Simulation summary

Formula  Case  Method  Remark  ΔE vs. bulk rutile (P42/mnm) [meV per cation]
free-standing rutile (P42/mnm) TiO2(110) slab with 4 cation layers  in-plane cell optimized, areas taken as A0 (as cut), no surface passivation  one-shot HSE06 on r2SCAN+rVV10 orbitals and geometries  not checked against measurements; these methods wrongly put other TiO2 phases below rutile  132.2